We ran HSE06 ΔSCF on r2SCAN+rVV10 geometries on a Si atom (in Cl4Si2; bonded to 3 Cl and Si, and to N of the surface) of the adsorbed product of the step N-H* + N-Si(SiCl3)Cl2* → (N)2Si(SiCl3)Cl* + HCl (earlier: Si2Cl6 binds at N-H and loses Cl as HCl; SiCl3 = trichlorosilyl) on β-Si3N4(0001) with 6.0 NH2 and 6.0 NH per nm² (coverage 0.67 per nm²) (remark: its lab check passed, but had no case like this; the product may have lower forms) and found that its Si 2p3/2 binding energy (referenced to the vacuum level of the adsorbate-free surface, calibrated to one measured line) is 106.18 eV and its binding energy offset of the silicon 2p3/2 photoemission peak from the substrate's own peak is 1.50 eV.

When a surface Si atom (bonded to 4 O; 3.0 Å below the surface's top heavy atom; one of 7 alike) of α-quartz SiO2(0001) with 9.7 F per nm² is calculated with PBEsol ΔSCF on r2SCAN+rVV10 geometries (remark: its lab check passed, but had no case like this), the Si 2p3/2 XPS binding energy on the vacuum scale with single-line experimental calibration is 109.51 eV and the binding energy offset of the silicon 2p3/2 photoemission peak from the substrate's own peak is 0.11 eV.

We ran PBEsol ΔSCF on r2SCAN+rVV10 geometries on a surface Si atom (bonded to 3 Si, and to O of the adsorbate; 0.4 Å below the adsorbate-free surface's top heavy atom) beside intact adsorbed EtCOOH on bare Si(100) p(2×2) surface with tilted dimers (surface concentration Γ = 0.85 nm⁻²) and found that its Si 2p3/2 binding energy (referenced to the vacuum level of the adsorbate-free surface, calibrated to one measured line) is 104.72 eV and its binding energy offset of the silicon 2p3/2 photoemission peak from the substrate's own peak is 0.38 eV.

We ran RPBE ΔSCF on r2SCAN+rVV10 geometries on a surface Si atom (bonded to 3 Co and 3 Si, and to Cl of the adsorbate; level with the adsorbate-free surface's top heavy atom) beside intact adsorbed AlMe2Cl on pristine CoSi2(111) terminated by a complete Si–Co–Si triple layer (surface concentration Γ = 0.91 nm⁻²) (remark: its lab check passed, but had no case like this; at best metastable, as a reacted form is lower) and found that its Si 2p3/2 core-electron binding energy (CEBE) from EF on a scale anchored to one measured line is 99.69 eV and its binding energy offset of the silicon 2p3/2 photoemission peak from the substrate's own peak is 0.20 eV.

When a Si atom (bonded to 2 H and 2 Cl, and to N of the surface) of intact adsorbed SiH2Cl2 on bare TiN(100) (coverage 0.86 per nm²) is calculated with PBEsol ΔSCF on r2SCAN+rVV10 geometries (remark: its lab check passed, but had no case like this; at best metastable, as a reacted form is lower), the Si 2p3/2 core-electron binding energy (CEBE) from EF on a scale anchored to one measured line is 101.74 eV.

When a Si atom (bonded to O and 3 Ir of the surface) of reacted SiH3 (split into Si (on Ir and O), OH (with O from the slab, with no bond to the surface) and 2 × H (on Ir)) on (2×2) phase of fcc-site O on Ir(111) at 1/4 ML coverage (surface concentration Γ = 0.98 nm⁻²) is calculated with PBEsol ΔSCF on r2SCAN+rVV10 geometries (remark: its lab check passed, but had no case like this; other products may be lower), the Si 2p3/2 core-electron binding energy (CEBE) from EF on a scale anchored to one measured line is 100.47 eV.

When a Si atom (bonded to 2 H and 2 N, and to O of the surface) of intact adsorbed SiH2(NHtBu)2 on bare α-Al2O3 (0001) substrate (surface concentration Γ = 0.73 nm⁻²) is calculated with HSE06 ΔSCF on r2SCAN+rVV10 geometries (remark: its lab check passed, but had no case like this; partly dissociated, with a bond stretched by over 18%; a bond of the surface opens), the Si 2p3/2 binding energy (referenced to the vacuum level of the adsorbate-free surface, calibrated to one measured line) is 106.69 eV.

When a Si atom (bonded to 3 C and Cl) of intact adsorbed SiMe3Cl on clean monoclinic HfO2(-111) surface (surface concentration Γ = 0.76 nm⁻²) is calculated with r2SCAN ΔSCF on r2SCAN+rVV10 geometries (remark: its lab check passed, but had no case like this; at best metastable, as a reacted form is lower), the Si 2p3/2 binding energy (referenced to the vacuum level of the adsorbate-free surface, calibrated to one measured line) is 106.85 eV.

When a surface Si atom (bonded to 4 Ti and 2 Si, and to Mg of the adsorbate; level with the adsorbate-free surface's top heavy atom; one of 2 alike) beside intact adsorbed MgCp2 on bare TiSi2 (001) substrate (C54 phase) (surface concentration Γ = 0.64 nm⁻²) is calculated with PBEsol ΔSCF on r2SCAN+rVV10 geometries (remark: its lab check passed, but had no case like this; the thin slab distorts; the surface is metastable, as it has a lower form; partly dissociated, with a bond stretched by over 18%), the Si 2p3/2 core-electron binding energy (CEBE) from EF on a scale anchored to one measured line is 99.30 eV and the binding energy offset of the silicon 2p3/2 photoemission peak from the substrate's own peak is 0.15 eV.

We ran r2SCAN ΔSCF on r2SCAN+rVV10 geometries on a surface Si atom (bonded to 4 Ni and Si, and to O of the adsorbate; level with the adsorbate-free surface's top heavy atom) beside intact adsorbed MeOH on bare NiSi(010), in the setting Pnma, whose b is the shortest axis (coverage 0.89 per nm²) (remark: its lab check passed, but had no case like this; the thin slab distorts; the surface is metastable, as it has a lower form) and found that its Si 2p3/2 core-electron binding energy (CEBE) from EF on a scale anchored to one measured line is 100.03 eV, its binding energy offset of the silicon 2p3/2 photoemission peak from the substrate's own peak is 0.46 eV, its initial-state contribution to the Si 2p3/2 core-level shift relative to the substrate peak is 0.36 eV and its final-state (screening) contribution to the Si 2p3/2 binding energy shift from the substrate line is 0.10 eV.

When a Si atom (bonded to 2 F, and to 2 Ru of the surface) of intact adsorbed SiF2 on bare RuAl(110) (coverage 1.00 per nm²) is calculated with r2SCAN ΔSCF on r2SCAN+rVV10 geometries (remark: its lab check passed, but had no case like this), the Si 2p3/2 core-electron binding energy (CEBE) from EF on a scale anchored to one measured line is 100.31 eV.

When a Si atom (in SiH3; bonded to 3 H, and to O of the surface) of reacted SiH4 (split into SiH3 (on O) and H (on Ga)) on bare amorphous InGaZnO4 substrate (surface concentration Γ = 0.86 nm⁻²) is calculated with HSE06 ΔSCF on r2SCAN+rVV10 geometries (remark: its lab check passed, but had no case like this; one small patch, and a learned potential made the glass; other products may be lower), the Si 2p3/2 binding energy (referenced to the vacuum level of the adsorbate-free surface, calibrated to one measured line) is 106.37 eV.

We ran r2SCAN ΔSCF on r2SCAN+rVV10 geometries on a surface Si atom (bonded to Si and 3 Ge; 1.6 Å below the surface's top heavy atom) of clean p(2×2)-reconstructed Si0.5Ge0.5(100) surface with asymmetric dimers (remark: one random arrangement of the alloy) and found that its Si 2p3/2 XPS binding energy on the vacuum scale with single-line experimental calibration is 104.17 eV, its binding energy offset of the silicon 2p3/2 photoemission peak from the substrate's own peak is -0.03 eV, its initial-state contribution to the Si 2p3/2 core-level shift relative to the substrate peak is 0.04 eV and its final-state (screening) contribution to the Si 2p3/2 binding energy shift from the substrate line is -0.07 eV.